Simulation summary

TiMo2AlC2 (space group P63/mmc, No. 194), vanadium-for-molybdenum substitution, doped with 6.25% vanadium by PBEsol (remark: doubtful: the average over energy may be far from the value at the Fermi level itself, and can even change the other way) → density of states within about 0.4 eV of the Fermi level 0.441 states/eV per atom
HfTi2SiO8 (space group Cmm2, No. 35) by r²SCAN → calculated widest gap near the Fermi level 2.121 eV, calculated gap between filled and empty levels 2.121 eV
Pt3GaO8 (space group R-3m), Hg substituting for Ga, 1 in 4 by r2SCAN+rVV10 → substitution energy 5.32 eV
GeC (space group P3m1, No. 156), B(Ge) (site 5 of 5), on 1 of 15 sublattice sites by PBEsol → substitution energy 1.05 eV
MoAl5 (space group P6322, No. 182), vanadium-for-molybdenum substitution, on 1 of 6 sublattice sites by MS-B86bl (remark: doubtful: it includes the strain energy of another functional's geometry) → substitution energy 0.48 eV
Y3PdAg2 (space group P4/mmm, No. 123), Au(Pd), on 1 of 4 sublattice sites by PBEsol → density of states within about 0.4 eV of the Fermi level 0.763 states/eV per atom
Ta2Mo3S10 (space group Cm, No. 8) by r2SCAN+SOC → calculated band gap 0.00 eV
NaRuBi2O6 (space group R3, No. 146), N(O) (3-fold site), on 1 of 18 sublattice sites by r²SCAN → density of states within about 0.4 eV of the Fermi level 0.403 states/eV per atom
ScPt2Ag (space group I4/mmm, No. 139), Ag(Pt)^×, periodic cell with 32 atoms by PBEsol → density of states within about 0.4 eV of the Fermi level 0.352 states/eV per atom
Ge2N2O (space group Cm), Li substituting for Ge, 1 in 12 by PBEsol → substitution energy 5.56 eV
Ra2CaWO6 (space group Fm-3m), (110) surface, 9.0 Å film by HSE06 → ionization potential 6.04 eV
CaLi4AsP (space group P2/m, No. 10) by PET-OMat-S (machine-learned potential) → bulk modulus 42 GPa